According to LAK on r2SCAN geometries, an H atom (neighbours Zn at 1.98 Å (which has 4 O); nearest O at 2.37 and 2.39 Å) with the most spin in its sphere at interstitial H (charge 0; as H on metal; nearest metals Zn at 2.0 Å, Ga at 2.3 Å, Ga at 2.5 Å, Zn at 2.6 Å and Zn at 2.7 Å) in amorphous InGaZnO4 (remark: a learned potential made the glass; the structure isn't a minimum in HSE06; this form is never the stable one in HSE06) has a local s spin magnetization inside the PAW sphere of 0.296 electrons.